First-principles data

## HfSnS4 (Cmmm)
PBEsol results
density of states within about 0.2 eV of the Fermi level: 0.107 states/eV per atom